{"compound": "ScZrRh", "space_group": "Cmcm", "method": "DFT (r2SCAN)", "interband imaginary permittivity ε″ at 3 eV": 12, "interband imaginary permittivity ε″ at 5 eV": 9.8}
{"compound": "PrIr₄B₄", "space_group": "P4₂/n", "method": "DFT (r2SCAN)", "interband imaginary permittivity ε″ at 0.5 eV": 46, "interband imaginary permittivity ε″ at 0.75 eV": 31, "interband imaginary permittivity ε″ at 1 eV": 19, "interband imaginary permittivity ε″ at 1.25 eV": 20, "interband imaginary permittivity ε″ at 1.5 eV": 18, "interband imaginary permittivity ε″ at 2 eV": 20}
{"compound": "SmFe₄P₁₂", "space_group": "Im3̄", "method": "DFT (r2SCAN)", "interband imaginary permittivity ε″ at 3 eV": 17, "interband imaginary permittivity ε″ at 5 eV": 19}
{"compound": "Y₄Pt₂In₅", "space_group": "P2/m", "method": "DFT (r2SCAN)", "interband imaginary permittivity ε″ at 0.5 eV": 86, "interband imaginary permittivity ε″ at 0.75 eV": 49, "interband imaginary permittivity ε″ at 1 eV": 35, "interband imaginary permittivity ε″ at 1.25 eV": 29, "interband imaginary permittivity ε″ at 1.5 eV": 21, "interband imaginary permittivity ε″ at 2 eV": 15}
{"compound": "La₄Sn₅Ge₂", "space_group": "P2/m", "method": "DFT (r2SCAN)", "interband imaginary permittivity ε″ at 0.5 eV": 88, "interband imaginary permittivity ε″ at 0.75 eV": 55, "interband imaginary permittivity ε″ at 1 eV": 38, "interband imaginary permittivity ε″ at 1.25 eV": 30, "interband imaginary permittivity ε″ at 1.5 eV": 23, "interband imaginary permittivity ε″ at 2 eV": 18}
{"compound": "CaMg4Ga", "space_group": "Pmma", "method": "DFT (r2SCAN)", "interband imaginary permittivity ε″ at 0.5 eV": 35, "interband imaginary permittivity ε″ at 0.75 eV": 34, "interband imaginary permittivity ε″ at 1 eV": 43, "interband imaginary permittivity ε″ at 1.25 eV": 54, "interband imaginary permittivity ε″ at 1.5 eV": 47, "interband imaginary permittivity ε″ at 2 eV": 24}
{"compound": "La₄SnPTe₂", "space_group": "P2/m", "method": "r2SCAN+rVV10", "interband imaginary permittivity ε″ at 3 eV": 8.3, "interband imaginary permittivity ε″ at 5 eV": 8.9}
{"compound": "YCoP", "space_group": "P63/mmc", "method": "DFT (r2SCAN)", "interband imaginary permittivity ε″ at 3 eV": 4.2, "interband imaginary permittivity ε″ at 5 eV": 8.8}